First-principles data

Calculations on hcp Sc (space group P63/mmc) (-1.5% uniaxial strain along [0001]) with DFT (PBEsol) yield a resistivity times mean free path, ρλ (in the basal plane) of 13.53 10⁻¹⁶ Ω m², a resistivity times mean free path, ρλ (along c) of 4.943 10⁻¹⁶ Ω m², an energy relative to the unstrained cell of 1.491 meV/atom and a uniaxial stress, positive in tension of -1.495 GPa.